Calculated properties

Ba5MgTe5S [Cm] was studied in PBEsol, where its energy of formation equals -1.62 eV per atom. Within PBEsol, PtSSe [I212121] (with the lattice vectors of SnSSe) is found to have a theoretical band gap of 0.00 eV. Ir6Cu3AlIn2 [C2/m] (on the lattice of Ag6Cu3AlIn2) was studied in PBEsol, where its mean distance to the nearest neighbour equals 2.698 Å and its mean distance from the Ir site to its 12 nearest neighbours equals 2.828 Å. CaPdBN [P4/nmm] (+1% biaxial strain parallel to (110)) was studied in HSE06, where its volume equals 13.8 Å³ per atom. Within mBEEF, Zr2MnZn [P4/mmm] (pressurized to 7.5 GPa) is found to have a density of states within about 0.2 eV of the Fermi level of 0.675 states/eV per atom and a mean Fermi velocity of 3.822 10⁵ m/s. Sr2Ag2PSb [P-6m2] (+4.5% biaxial strain in the (10-10) plane, other dimensions held) was studied in PBEsol, where its density of states within about 0.2 eV of the Fermi level equals 0.049 states/eV per atom, its energy relative to the unstrained cell equals 33.71 meV/atom and its mean in-plane stress, positive in tension equals 4.304 GPa. KSrHgSb [P-43m] was studied in r²SCAN, where its volume equals 34.0 Å³ per atom. Within WC, NbTaC2 [P3m1] is found to have a density of states within about 0.4 eV of the Fermi level of 0.437 states/eV per atom. SrGeF6 [R-3] was studied in SevenNet-0 (machine-learned potential), where its shear modulus (Hill average) equals 13.27 GPa, its Young's modulus (Hill average) equals 26.62 GPa, its elastic constant C11 equals 24.52 GPa, its elastic constant C12 equals -10.53 GPa, its elastic constant C13 equals 8.88 GPa and its elastic constant C33 equals 35.53 GPa. Cu3Pt2Ni [P3m1] was studied in SevenNet-l3i5 (machine-learned potential), where its shear modulus (Hill average) equals 65.61 GPa, its Young's modulus (Hill average) equals 178.6 GPa, its elastic constant C11 equals 348.8 GPa, its elastic constant C12 equals 210.9 GPa, its elastic constant C13 equals 138.9 GPa and its elastic constant C33 equals 287.4 GPa. Within PBEsol, Sr8Sn3GeP8 [P1] is found to have a theoretical band gap of 0.61 eV. Within PET-MAD-S 1.6 (machine-learned potential), TaNb5P6 [Amm2] (-3% biaxial strain parallel to (100)) is found to have a volume of 15.3 Å³ per atom. Mn2Zr2CSi2 [I4/mmm] was studied in LDA, where its volume equals 13.4 Å³ per atom. Within HSE06, Sr4Rh3P [Pmm2] is found to have an energy of formation of -0.55 eV per atom. TaVNi6 [Pmm2] (+1.2% biaxial strain parallel to (010)) was studied in r²SCAN, where its density of states within about 0.2 eV of the Fermi level equals 0.718 states/eV per atom, its energy relative to the unstrained cell equals 4.365 meV/atom and its mean in-plane stress, positive in tension equals 5.052 GPa. CH3Cl [Cmc21] was studied in PET-OMat-S+D3(BJ) (machine-learned potential), where its energy of formation equals -0.38 eV per atom.